compound  symmetry  system  method  remark  net spin on all the Ba atoms [electrons]  net spin on all the Hf atoms [electrons]  net spin on all the O atoms [electrons]  net spin on all the S atoms [electrons]
monoclinic HfO2  P21/c  Ba on Hf's site next to S on O's site, charge -1, spin 1/2, on the O site with 3 Hf at a mean 2.08 Å, about C1 symmetry  DD-PBE0 on HSE06 geometries  this charge is never the stable one  0.03  0.00  0.41  0.56